crystal	space group	functional	formation energy [eV per atom]
triclinic BaBiVO₅	P-1, #2	r²SCAN	-2.52
TlCdBr3	Pnma	r2SCAN+rVV10	-1.03
trigonal Ca₂SnBr₆	P-31m, #162	r2SCAN+rVV10	-1.79
rhombohedral KScS₂	R-3m, #166	r²SCAN	-2.03
rhombohedral Pt₃Te₂	R32, #155	r²SCAN	-0.26
orthorhombic MnOSe	Pnma, #62	r2SCAN+rVV10	-1.27
damiaoite (PtIn₂)	-	r²SCAN	-0.61
tetragonal PdCuAsO	P4/nmm, #129	r²SCAN	-0.34
monoclinic Na₂BeB₂O₅	C2/c, #15	r²SCAN	-2.56
orthorhombic Ga₂Al₂As₂O₉	Pbam, #55	r²SCAN	-2.23
hexagonal YbZnSn	P6₃mc, #186	r²SCAN	-0.61
tetragonal AlVSbO₆	P4₂nm, #102	r2SCAN+U	-2.44
orthorhombic K₂Pd₃S₄	Fddd, #70	r²SCAN	-0.84
triclinic Na₂V(SO₄)F₃	P-1, #2	r2SCAN+U	-2.49
monoclinic PrTm₃S₆	P2₁/m, #11	r²SCAN	-2.42
hexagonal Zr₄GaC₃	P6₃/mmc, #194	r²SCAN	-0.94